cubic RuFeSc<sub>2</sub> (Fm-3m) / r2SCAN / net magnetic moment: 0.0 μB per atom
monoclinic Ti<sub>2</sub>GaSiN<sub>5</sub> (P2<sub>1</sub>/c) / r2SCAN / net magnetic moment: 0.0 μB per atom
orthorhombic KCuMoO<sub>5</sub>H (Pnma) / r2SCAN / net magnetic moment: 0.0 μB per atom
K2Ba2SCl4 (P21/c) / r2SCAN / net magnetic moment: 0.0 μB per atom
monoclinic Sc<sub>2</sub>LaN<sub>3</sub> (Pm) / r2SCAN / net magnetic moment: 0.0 μB per atom
cubic chromium disulfide (CrS<sub>2</sub>) (Fd-3m) / r2SCAN / net magnetic moment: 0.7 μB per atom
SrRh2Se4 (R-3m) / r2SCAN / net magnetic moment: 0.0 μB per atom
Li2MgNiO4 (I4/mmm) / r2SCAN / net magnetic moment: 0.0 μB per atom
triclinic Pt<sub>3</sub>CTe (P-1) / r2SCAN+rVV10 (remark: the magnetic order is undecided) / net magnetic moment: 0.0 μB per atom
orthorhombic TaNi<sub>2</sub>Si (Pmn2<sub>1</sub>) / r2SCAN / net magnetic moment: 0.0 μB per atom
monoclinic PdFeSb<sub>4</sub> (P2/m) / r2SCAN+rVV10 / net magnetic moment: 0.0 μB per atom
Cu3VS3 (P1) / r2SCAN+rVV10 (remark: the magnetic order is undecided) / net magnetic moment: 0.1 μB per atom
monoclinic Ni<sub>6</sub>Y<sub>3</sub>N (Cm) / r2SCAN (remark: the magnetic order is undecided) / net magnetic moment: 0.2 μB per atom
cubic Pt<sub>8</sub>Ni<sub>8</sub>Sc<sub>6</sub>Si<sub>7</sub> (Fm-3m) / r2SCAN (remark: the magnetic order is undecided) / net magnetic moment: 0.0 μB per atom
monoclinic Os<sub>4</sub>CuYCa<sub>2</sub>O<sub>14</sub> (C2) / r2SCAN+U (remark: the magnetic order is undecided) / net magnetic moment: 0.0 μB per atom
monoclinic CrMoTi<sub>2</sub> (C2/m) / r2SCAN / net magnetic moment: 0.0 μB per atom
MgAl2TiO6 (Pna21) / r2SCAN+rVV10 / net magnetic moment: 0.0 μB per atom
trigonal NbSn<sub>3</sub>Te<sub>5</sub> (P3) / r2SCAN+rVV10 / net magnetic moment: 0.0 μB per atom
monoclinic AlBe<sub>3</sub>Mn<sub>12</sub>Nb<sub>8</sub> (P2/m) / r2SCAN / net magnetic moment: 0.0 μB per atom
trigonal BeMn<sub>6</sub>Nb<sub>6</sub>Si<sub>3</sub>As<sub>2</sub> (P321) / r2SCAN / net magnetic moment: 0.0 μB per atom
orthorhombic Nb<sub>3</sub>GaN<sub>6</sub> (Pna2<sub>1</sub>) / r2SCAN / net magnetic moment: 0.0 μB per atom
monoclinic PtSr<sub>5</sub>C<sub>2</sub>S<sub>2</sub> (Cm) / r2SCAN / net magnetic moment: 0.0 μB per atom
triclinic tetraphosphorus decasulfide (P<sub>4</sub>S<sub>10</sub>) (P-1) / r2SCAN+rVV10 / net magnetic moment: 0.0 μB per atom
δ-tungsten carbide / r2SCAN / net magnetic moment: 0.0 μB per atom
orthorhombic CrN (Pmmn) / PBEsol / net magnetic moment: 0.0 μB per atom
orthorhombic BeCo<sub>2</sub> (Pnma) / r2SCAN / net magnetic moment: 1.1 μB per atom
NiBTe3 (R-3) / r2SCAN+rVV10 / net magnetic moment: 0.0 μB per atom
SrLa3Mn3AlSi4B12 (P1) / r2SCAN / net magnetic moment: 0.0 μB per atom
orthorhombic Ag<sub>2</sub>FeMg (Pmma) / r2SCAN (remark: the magnetic order is undecided) / net magnetic moment: 0.7 μB per atom
ZnWO4 (P2/c) / B3LYP / net magnetic moment: 0.0 μB per atom
KCo(HCO2)3 (C2/c) / r2SCAN+U (remark: the magnetic order is undecided) / net magnetic moment: 0.2 μB per atom
orthorhombic CuLiNaOF<sub>2</sub> (Amm2) / r2SCAN (remark: the magnetic order is undecided) / net magnetic moment: 0.0 μB per atom